When an ordered monolayer of C6H6O (R-OH → RO* + H*, R = phenyl, H* on a surface anion) on clean anatase TiO$_2$(101) surface (1-molecule cell, 2.58 molecules/nm²) is calculated with r2SCAN+rVV10 on rev-vdW-DF2 geometries (remark: not checked against measurements), the monolayer formation energy per molecule from the uncoated substrate and the vapor (negative values favorable) is -1.40 eV.